Calculated properties

Formula, Symmetry, System, Method, Remark, Isotropic ¹³⁷Ba hyperfine coupling a [MHz], Anisotropic ¹³⁷Ba hyperfine parameter b (A∥ = a + 2b) [MHz]
monoclinic HfO2, No. 14, "nearest-neighbor Nb_Hf–Ba_Hf pair, charge 0, spin 1/2, about C1 symmetry, nucleus: Ba with 8 O at 2.41 to 3.27 Å, part of the defect, 4.42 Å from the atom with the most spin", r2SCAN on HSE06 geometries, this charge is never the stable one; the isotropic part lacks core polarization, 91.0, 29.8